FeAs3 in Im-3 was studied in r2SCAN, where its modulus of elasticity in shear equals 78 GPa and its Young modulus equals 188 GPa.

barium strontium iridium oxide (Ba2SrIrO6) in C2/m, no. 12 was studied in HSE06, where its calculated energy gap equals 1.9 eV.

The (001) surface of Fe3GaB in C2/m was studied in r2SCAN, where its surface energy equals 1.1 J m⁻².

Pb4Fe3O8Cl in P4/mbm was studied in a learned potential, on slabs that it relaxed and DFT didn't, where its average surface energy of the equilibrium crystal shape from slabs relaxed with a machine-learned potential rather than DFT equals 0.71 J m⁻², its relative area of the predominant {hkl} family on the equilibrium crystal shape (ECS), from MLIP-optimized slabs without DFT reoptimization equals 39 %, its Wulff shape flatness (MLIP-relaxed slabs, no DFT relaxation) equals 1.72, its elongation of the equilibrium crystal shape from slabs relaxed with a machine-learned potential rather than DFT equals 1 and its sphericity of the equilibrium crystal shape from slabs relaxed with a machine-learning potential rather than DFT equals 0.88.

Within GW (G₀W₀@r2SCAN), magnesium scandium rhenium nitride (MgScReN4) in Imma, no. 74 (start: r²SCAN) is found to have a calculated energy gap of 2.8 eV.

GdHf3Ti8O23Cl in P1, no. 1 was studied in r2SCAN (remark: the magnetic order is undecided), where its largest atom-resolved magnetic moment equals 6.81 Bohr magnetons and its magnetisation μ0M equals 0.19 T.

Within r2SCAN+rVV10, Cd3AsCl3 in Pnma is found to have a bulk modulus B0 of 36 GPa.

Within r2SCAN, K12BaY13SbS25 in P1 is found to have an atomic volume of 26 Å^3/atom.

Mn6VSi11O30 in P1, no. 1 was studied in r2SCAN+U, where its bulk modulus B0 equals 132 GPa.

HfGeSi in Cmcm was studied in r2SCAN, where its atomic volume equals 17 Å^3/atom.

the Mg-Rh-Sn compound MgRh2Sn2 in P-3m1, no. 164 was studied in r2SCAN, where its crystallographic density Dx equals 8.36 g/cm³, its signed distance to the hull of all other phases (positive above) equals 5 meV atom⁻¹, its cohesive energy equals 4.36 eV/atom and its electronic density of states at the Fermi level N(EF) equals 0.40 per eV per atom.

NiFe3O6 in P1 was studied in r2SCAN+U, where its bulk modulus B0 equals 203 GPa.

Within r2SCAN+rVV10, KScO2 in R-3m is found to have an atomic volume of 14 Å^3/atom.

ScRe4Ge2 in P42/mnm was studied in r2SCAN, where its calculated energy gap equals 0.0 eV.

CsPdBi in P21/m was studied in rev-vdW-DF2, where its heat of formation equals -0.4 eV/atom.

MnNi15Cu4 in P-1 was studied in r2SCAN, where its atomic volume equals 11 Å^3/atom.

Within revTPSS, orthorhombic copper germanide is found to have a magnetization M of 0.0 μ_B/atom.

the Ta-In-Bi compound Ta8InBi in I4mm, no. 107 was studied in r2SCAN+rVV10, where its mean surface energy of the equilibrium morphology equals 1.00 J m⁻², its fractional area of the dominant set of symmetry-equivalent faces on the Wulff polyhedron equals 70 %, its Wulff shape flatness equals 4.25, its elongation of the equilibrium crystal shape equals 1 and its formation energy of a 5 nm nanoparticle equals 0.275 eV/atom.

thallium thorium bromide (Tl2ThBr6) in C2/c, no. 15 was studied in HSEsol, where its heat of formation equals -1.5 eV/atom.

Ba4InAs3Te in Pbam, no. 55 was studied in r2SCAN+rVV10, where its atomic volume equals 36 Å^3/atom.

The (10-14) face of calcium magnesium telluride (CaMgTe2) in R-3m, no. 166 was studied in r2SCAN+rVV10, where its ionisation energy equals 5.0 eV.

Within r2SCAN, iron boride (FeB3) in P63/mmc, no. 194 is found to have an atomic volume of 8 Å^3/atom.

Within r2SCAN, the Co-Ni-Pt compound CoNi2Pt in P4/mmm, no. 123 is found to have a modulus of elasticity in shear of 104 GPa and a Young modulus of 269 GPa.

Within r2SCAN, Y8As9S7 in Pm, no. 6 is found to have an atomic volume of 21 Å^3/atom.